Calculated properties

When La2Ge2Se (R-3m) (2 GPa) is calculated with HSE06 (remark: without LO-TO splitting), the highest optical phonon frequency at Γ is 192 cm-1.